Computed values

AlGaSnBi2 [I-4m2] by r2SCAN-L → DOS within ~0.4 eV of E_F 0.503 states/eV per atom